First-principles data

LaZn3As3 (lanthanum zinc arsenide) in #148 / DFT (r2SCAN) / formation energy per atom: -0.72 eV/atom
Ba9Pd6O2 (barium palladium oxide) in #189 / DFT (r2SCAN) / formation energy per atom: -0.95 eV/atom
Li2SrO2 (lithium strontium oxide) in #164 / r2SCAN+rVV10 / formation energy per atom: -2.35 eV/atom
Co3Ni2Pt in C2/m / DFT (r2SCAN) / formation energy per atom: -0.04 eV/atom
IrAsSe in R-3 / r2SCAN+rVV10 / formation energy per atom: -0.57 eV/atom
CaHfAs2 (calcium hafnium arsenide) in #166 / DFT (r2SCAN) / formation energy per atom: -1.36 eV/atom
Sc2Ga4O9 (scandium gallium oxide) in #165 / hybrid DFT (HSE06) / formation energy per atom: -2.51 eV/atom
Li5Ta24Se49 in P3m1 / r2SCAN+rVV10 / formation energy per atom: -0.96 eV/atom
Ba3GaN3 (barium gallium nitride) in #176 / r2SCAN+rVV10 / formation energy per atom: -0.76 eV/atom
Na16Hg3Te8 (sodium mercury telluride) in #166 / DFT (r2SCAN) / formation energy per atom: -0.97 eV/atom
Bi3O4I in #123 / r2SCAN+rVV10 / formation energy per atom: -1.28 eV/atom
monoclinic NbTe2 in #12 / r2SCAN+rVV10 / formation energy per atom: -0.55 eV/atom
CuBi2Sb2 (copper bismuth antimonide) in #166 / r2SCAN+D4 / formation energy per atom: 0.13 eV/atom
NaGa2Hf2N5 (sodium gallium hafnium nitride) in #156 / DFT (r2SCAN) / formation energy per atom: -1.23 eV/atom
PmAlO3 in P63/mmc / DFT (r2SCAN) / formation energy per atom: -3.40 eV/atom
NbSi2 (niobium silicide) in #68 / DFT (PBEsol) / formation energy per atom: -0.65 eV/atom; vs experimental value: NbSi2 (P6222): formation enthalpy = -32.1 kcal/mol (298 K)
SrCaTi2O6 (strontium calcium titanium oxide) in #31 / hybrid DFT (HSE06) / formation energy per atom: -3.26 eV/atom
Sc6WN8 (scandium tungsten nitride) in #225 / DFT (r2SCAN) / formation energy per atom: -1.80 eV/atom
ZnNiF6 (zinc nickel fluoride) in #148 / r2SCAN+rVV10 / formation energy per atom: -2.09 eV/atom
In4TiZr3Si6Te2 in #11 / r2SCAN+rVV10 / formation energy per atom: -0.56 eV/atom
YZrTaN2 (yttrium zirconium tantalum nitride) in #129 / DFT (r2SCAN) / formation energy per atom: -1.54 eV/atom
ordered Sc0.25Al0.75N in #65 / DFT (r2SCAN) / formation energy per atom: -1.54 eV/atom
K3Hf4Ta2N9 (potassium hafnium tantalum nitride) in #12 / DFT (r2SCAN) / formation energy per atom: -1.40 eV/atom
HfIr in Cmcm / DFT (r2SCAN) / formation energy per atom: -1.05 eV/atom; vs experimental value: HfIr (phase not stated): formation enthalpy = -196.1 kJ/mol (crystal structure not reported)
La9C48O8 in #164 / DFT (r2SCAN) / formation energy per atom: -0.79 eV/atom
CdMgSr3Sb2Te2 in #10 / r2SCAN+rVV10 / formation energy per atom: -1.34 eV/atom
As2O5 in #14 / hybrid DFT (HSE06) / formation energy per atom: -1.06 eV/atom; vs experimental value: As2O5 (amorphous): formation enthalpy = -925 kJ/mol, or -1.37 eV/atom (298.15 K)
intermetallic WPd in #51 / DFT (PBEsol) / formation energy per atom: 0.02 eV/atom
intermetallic Pt3Ag2Au4 in #8 / r2SCAN+rVV10 / formation energy per atom: 0.03 eV/atom
intermetallic Ir2Zn2Al in #139 / DFT (r2SCAN) / formation energy per atom: -0.57 eV/atom
Sc2Hf5Ta3C10 (scandium hafnium tantalum carbide) in #166 / DFT (r2SCAN) / formation energy per atom: -0.95 eV/atom
Sc4RbAs2Te3 in #187 / DFT (r2SCAN) / formation energy per atom: -1.49 eV/atom